amorphous InGaZnO4 with OH (rearranged, 6.9 HF adsorbed per nm²), surface unit cell of 1.16 nm² by r2SCAN+rVV10 (remark: a rebuilt layer, which a real surface needn't reach; from a provisional projection; one patch of a glass that a learned potential made) -> mean ICOHP of the intact back bonds to O before the modification (surface Zn bonded to 1 F of the added atoms) -1.54 eV, mean ICOHP of the intact back bonds to O after the modification (surface Zn bonded to 1 F of the added atoms) -1.87 eV
hydroxylated bixbyite In2O3(111), with 3.4 bridging OH per nm², after adsorbing 4.5 HCl per nm², 1.78 nm² cell by r2SCAN+rVV10 (remark: a rebuilt layer, which a real surface needn't reach; from a provisional projection) -> mean ICOHP of the intact back bonds to O before the modification (surface In bonded to 1 Cl of the added atoms) -3.63 eV, mean ICOHP of the intact back bonds to O after the modification (surface In bonded to 1 Cl of the added atoms) -3.41 eV
pristine monoclinic HfO2(-111) slab after adding 10.7 HBr per nm² as adsorbate, surface unit cell of 1.31 nm² by r2SCAN+rVV10 (remark: a rebuilt layer, which a real surface needn't reach; from a provisional projection) -> mean ICOHP of the intact back bonds to O before the modification (surface Hf bonded to 1 Br of the added atoms) -4.41 eV, mean ICOHP of the intact back bonds to O after the modification (surface Hf bonded to 1 Br of the added atoms) -4.54 eV